{"formula": "orthorhombic Ni2Nb3Ta", "sg": "Amm2, #38", "case": "-0.8% equibiaxial strain in (100)", "xc": "r²SCAN", "lowest optical phonon at the zone centre (negative if imaginary) [cm⁻¹]": 116.6}
{"formula": "orthorhombic Y2Te3", "sg": "Fddd, #70", "xc": "r²SCAN", "lowest optical phonon at the zone centre (negative if imaginary) [cm⁻¹]": 36.37}
{"formula": "cubic TaAlBa2O6", "sg": "Fm-3m, #225", "case": "at 10 GPa", "xc": "r²SCAN", "lowest optical phonon at the zone centre (negative if imaginary) [cm⁻¹]": 152.6, "mean lattice thermal conductivity at 300 K [W/(m K)]": 14.95, "mean lattice thermal conductivity at 300 K with a single isotope of each element [W/(m K)]": 15.04}
{"formula": "orthorhombic Sr6SiGeO2", "sg": "Imm2, #44", "xc": "PET-OMAD-S (machine-learned potential)", "lowest optical phonon at the zone centre (negative if imaginary) [cm⁻¹]": 14.60}
{"formula": "orthorhombic GaZn2LiSr", "sg": "Imm2, #44", "xc": "HSE", "lowest optical phonon at the zone centre (negative if imaginary) [cm⁻¹]": 18.10}
{"formula": "cubic RuPd3Si8", "sg": "Pm-3m, #221", "xc": "r²SCAN", "lowest optical phonon at the zone centre (negative if imaginary) [cm⁻¹]": 100.8}
{"formula": "tetragonal ZnAu6Mo", "sg": "P4/mmm, #123", "xc": "GGA-PBEsol", "lowest optical phonon at the zone centre (negative if imaginary) [cm⁻¹]": 54.79}
{"formula": "tetragonal AlMg2LiO4", "sg": "I-42m, #121", "xc": "MACE-MPA-0 (machine-learned potential)", "lowest optical phonon at the zone centre (negative if imaginary) [cm⁻¹]": 256.5}
{"formula": "AgCu2AsTe4", "sg": "I-42m", "case": "-0.8% biaxial strain in the (001) plane", "xc": "r²SCAN", "lowest optical phonon at the zone centre (negative if imaginary) [cm⁻¹]": 36.88}
{"formula": "rhombohedral Cd3Mg2Se3Te2", "sg": "R3m, #160", "xc": "SevenNet-0 (machine-learned potential)", "lowest optical phonon at the zone centre (negative if imaginary) [cm⁻¹]": 23.16}
{"formula": "cubic CuNi7", "sg": "Fm-3m, #225", "xc": "GGA-PBEsol", "lowest optical phonon at the zone centre (negative if imaginary) [cm⁻¹]": 144.7}
{"formula": "triclinic In2YCsI4Br2", "sg": "P1, #1", "case": "under uniaxial strain of +2% in the [001] direction", "xc": "r²SCAN", "lowest optical phonon at the zone centre (negative if imaginary) [cm⁻¹]": 24.76, "long-wavelength refractive index (mean over directions)": 1.962}
{"formula": "BeAg2GeS4", "sg": "I-4", "xc": "GGA-PBEsol", "lowest optical phonon at the zone centre (negative if imaginary) [cm⁻¹]": 35.80, "mean electronic relative permittivity": 7.847, "long-wavelength refractive index (mean over directions)": 2.801}
{"formula": "Cd3Te2Cl2", "sg": "I213", "xc": "PBE0-1/3+SOC", "lowest optical phonon at the zone centre (negative if imaginary) [cm⁻¹]": 26.02}
{"formula": "Li2ZnSi", "sg": "F-43m", "xc": "PET-OMAD-S (machine-learned potential)", "lowest optical phonon at the zone centre (negative if imaginary) [cm⁻¹]": 217.4}
{"formula": "NaLiRaSnSe4", "sg": "I-4", "case": "+3.6% uniaxial strain along [001], other dimensions held", "xc": "GGA-PBEsol", "lowest optical phonon at the zone centre (negative if imaginary) [cm⁻¹]": 53.19, "mean electronic relative permittivity": 5.701, "long-wavelength refractive index (mean over directions)": 2.388, "birefringence (extraordinary less ordinary index)": -0.010}
{"formula": "Sc2Se2Te", "sg": "Immm", "xc": "GGA-PBEsol", "lowest optical phonon at the zone centre (negative if imaginary) [cm⁻¹]": 48.18}
{"formula": "rhombohedral YBaB2O6", "sg": "R-3, #148", "xc": "GGA-PBEsol", "lowest optical phonon at the zone centre (negative if imaginary) [cm⁻¹]": 41.98}
{"formula": "cubic IrMnTe", "sg": "F-43m, #216", "xc": "DFT-LDA", "lowest optical phonon at the zone centre (negative if imaginary) [cm⁻¹]": 174.5}
{"formula": "tetragonal Nb3Te2", "sg": "I4/mmm, #139", "case": "+1% equibiaxial strain in (001)", "xc": "rVV10", "lowest optical phonon at the zone centre (negative if imaginary) [cm⁻¹]": 48.63}
{"formula": "Ag4TiTe4", "sg": "I-42m", "xc": "HSE", "lowest optical phonon at the zone centre (negative if imaginary) [cm⁻¹]": 31.60}
{"formula": "KMg4Bi3", "sg": "R-3m", "xc": "r²SCAN", "lowest optical phonon at the zone centre (negative if imaginary) [cm⁻¹]": 37.72}
{"formula": "tetragonal Al2Ir5La", "sg": "I4/mmm, #139", "xc": "PET-OMat-S (machine-learned potential)", "lowest optical phonon at the zone centre (negative if imaginary) [cm⁻¹]": 59.33}
{"formula": "tetragonal SnCo2Fe8Si", "sg": "I4/mmm, #139", "xc": "r²SCAN", "lowest optical phonon at the zone centre (negative if imaginary) [cm⁻¹]": 107.2}